Simulation summary

orthorhombic tin monoselenide (Pnma), uniaxial strain ε = -0.75% along [001] | vdW-DF-C09 | average electron effective mass: 0.19 m0
orthorhombic Fe3MnB4 (Pmm2) | DFT-HSE06 | electronic DOS in a window of about ±0.2 eV centered on the Fermi energy: 0.213 states/eV per atom | spin polarization near EF: -39.59 % | largest local magnetic moment (spin contribution): 2.830 μ_B
hexagonal Ga4TaZr (P6/mmm) | r²SCAN+SOC | electronic DOS in a window of about ±0.2 eV centered on the Fermi energy: 0.731 states/eV per atom
tetragonal Ru2MoNb3 (P4/mmm), -2% (001) biaxial strain | DFT-r2SCAN | strain component in the direction normal to (001): 1.847 %
monoclinic In3AuCo2Ni4 (Pm), +0.75% (001) biaxial strain | DFT-HSE06 | electronic DOS in a window of about ±0.2 eV centered on the Fermi energy: 0.350 states/eV per atom | spin polarization near EF: -16.77 % | largest local magnetic moment (spin contribution): 2.216 μ_B
Zr27O49 (P3m1), -0.8% biaxial strain in the (11-20) plane | MACE-MPA-0 (machine-learned potential) | strain energy per atom: 1.327 meV per atom | half-trace of the in-plane stress tensor (compression negative): -2.240 GPa
rhombohedral TaLa2MgO6 (R-3), -3% (11-20) biaxial strain | PET-MAD-S 1.6 (machine-learned potential) | atomic volume: 12.1 Å3/atom
rhombohedral Au2Cu2AgNi3 (R3m) | DFT-HSE06 | electronic DOS in a window of about ±0.2 eV centered on the Fermi energy: 0.368 states/eV per atom
cubic uranium dialuminide (UAl2) (Fd-3m), uniaxial strain ε = +3% along [001] | PBEsol+SOC | calculated E_gap: 0.00 eV; vs experiment: unstrained UAl2 (Fd-3m): band gap = 0 eV (a metal, no gap)
AlGeTaO6 (P42nm) | DFT-HSE06 | calculated E_gap: 3.71 eV
Sr2HfS4 (Pbam) | DFT-r2SCAN | E_f: -2.19 eV atom⁻¹
tetragonal Cs2GeClBr5 (I4mm) | DFT-HSE06 | atomic volume: 36.1 Å3/atom
hexagonal Cu6SbSn (P-6m2) | SevenNet-l3i5 (machine-learned potential) | Voigt–Reuss–Hill shear modulus: 12.56 GPa | E_VRH: 36.21 GPa | elastic constant C11: 106.9 GPa | elastic constant C12: 95.96 GPa | elastic constant C13: 98.47 GPa | elastic constant C33: 148.9 GPa
orthorhombic AuSrGe2 (Cmcm), +1% (001) biaxial strain | MACE-MPA-0 (machine-learned potential) | strain energy per atom: 1.044 meV per atom | half-trace of the in-plane stress tensor (compression negative): 0.697 GPa
orthorhombic Cu2SiTe3 (Imm2), at p = 2 GPa | DFT-r2SCAN | electronic DOS in a window of about ±0.2 eV centered on the Fermi energy: 0.109 states/eV per atom | Voigt–Reuss–Hill shear modulus: 28.20 GPa | E_VRH: 74.34 GPa | VRH Poisson's ratio: 0.318 | aggregate compressional wave velocity VP: 4.230 km s⁻¹ | transverse acoustic velocity vT in polycrystalline form: 2.185 km s⁻¹
InSiTe3, 2D sheet, ε_biax = +1.5% in plane | DFT-HSE06 | avg. NN distance rNN: 2.576 angstrom | thickness between the outermost atoms: 3.723 angstrom | shortest bond length from Te to its first coordination sphere: 2.517 angstrom | maximum first-shell Te–neighbour separation r_max: 2.517 angstrom